Simulation summary

Formula & Space group & Case & Functional & Remark & Energy of substitution [eV] \\
\hline
TaV2Si6 & C222 & Hf substituting for Ta, 1 in 4 & DFT-HSE06 & - & 0.43 \\
Ga2Ti6C & P4/mmm, No. 123 & Nb-on-Ti substitution (12-fold site), 1/24 substitution & DFT-HSE06 & doubtful: it includes the strain energy of another functional's geometry & -0.01 \\